Computed values

| compound | symmetry | case | theory | result |
|---|---|---|---|---|
| Cs2In2(Te4O10)(TeO3)2 | P-1 | (012) face, terminated by O over half a layer of Te and Cs, from the bulk band edges | r²SCAN | EA 2.53 eV |
| Ag2MgSnS4 | P-42m | S monovacancy (V(S)) | HSE | trap level Et − Ev (2+/0) 0.47 eV; trap depth Ec − Et (2+/0) 1.12 eV |